Compound & Space group & Theory & Result \\
\hline
Pd$_3$PtAu$_4$ & #139 & r2SCAN meta-GGA & incompressibility 179 GPa \\
CsGd(SeO$_4$)$_2$ & #147 & r2SCAN meta-GGA & hole effective density of states (Nv) at room temperature 1.5e+21 per cm³; energy offset ΔE to the next same-spin valence band 0.00 eV; magnitude of the VBM offset between spin channels 0.00 eV \\
CrNi$_3$As$_4$ & #10 & r2SCAN meta-GGA & N_3d(E$_F$) of Cr in states/(eV·Cr atom) 0.62; N_3d(E$_F$) of Ni in states/(eV·Ni atom) 0.44; N_4s(E$_F$) of As in states/(eV·As atom) 0.047; N_4p(E$_F$) of As in states/(eV·As atom) 0.31 \\
BaNiO3-type BaTiS$_3$ & - & r2SCAN meta-GGA & V$_{zz}$ at the Ba nucleus 5.64 ×10²¹ V/m²; EFG asymmetry parameter η at the Ba site 0.00; Ba NQCC (absolute value) 32.2 MHz; highest ν$_{NQR}$(Ba) 16.1 MHz; V$_{zz}$ at the Ti nucleus -2.20 ×10²¹ V/m²; EFG asymmetry parameter η at the Ti site 0.00 \\
YFe$_4$B$_4$ & #86 & r2SCAN meta-GGA & N_4d(E$_F$) of Y in states/(eV·Y atom) 0.28; N_3d(E$_F$) of Fe in states/(eV·Fe atom) 0.69; N_2p(E$_F$) of B in states/(eV·B atom) 0.078 \\
RhPt$_2$Zn$_8$ & #71 & r2SCAN meta-GGA & (ρλ)_max (worst transport axis) 23.3 ×10⁻¹⁶ Ω m² \\
TiCoSi & #11 & r2SCAN meta-GGA & D(E$_F$) 0.40 per eV per atom \\
Hf6ON & R-3 & r2SCAN meta-GGA & Hf–N nearest-neighbor distance 2.22 Å; Hf–O nearest-neighbor distance 2.25 Å \\
Sr$_2$Ti$_6$O$_{11}$N$_2$ & #8 & r2SCAN meta-GGA & E$_{hull}$ 54 meV/atom; cohesive energy of the solid 6.52 eV per atom; mass density 4.22 g/cm^3 \\
Ca$_2$LaAu$_2$ & #59 & r2SCAN meta-GGA & energy width ΔE of the hyperbolic window 0.00 eV; average interband dielectric loss factor ε″ over the 800–2500 nm band 34 \\
TlCrO4 & Pnma & r2SCAN meta-GGA & mean Bader atomic volume of thallium 21.8 Å³; mean Bader atomic volume of chromium 7.2 Å³; mean Bader atomic volume of oxygen 15.8 Å³ \\
Ca4CuZn & P4/mmm & r2SCAN meta-GGA & Drude plasma frequency 4.31 eV; Fermi velocity v$_F$ (rms) 5.27 ×10⁵ m/s; ρ$_{0λ}$ product 15.6 ×10⁻¹⁶ Ω m²; lowest Drude plasma frequency 4.19 eV; max. plasma freq. 4.55 eV; ρλ product along the best axis 15.2 ×10⁻¹⁶ Ω m² \\
BaAg$_2$SnF$_8$ & #10 & r2SCAN meta-GGA & Pugh's ratio B/G 3.10; v$_l$ 3.35 km s⁻¹; sound velocity v$_T$ (shear mode) 1.59 km s⁻¹; v$_m$ 1.79 km s⁻¹; Debye temperature T$_D$ 211 K; κ$_L$,min 0.57 W/m-K \\
K2TaVO6 & P4mm & r2SCAN meta-GGA & E(VB) − E(VB−1) 0.55 eV \\
BaCuCrSe3 & P21/m & r2SCAN meta-GGA & hole effective mass along the b axis 0.34 m_0; hole effective mass at 6° from the normal to the bc plane 4.1 m_0; m$_h$* (6° from c) 33 m_0 \\
K2ThIrO6 & Fm-3m & r2SCAN meta-GGA & Ir–O nearest-neighbor distance 1.92 Å; Th–O nearest-neighbor distance 2.28 Å; K–O nearest-neighbor distance 2.98 Å \\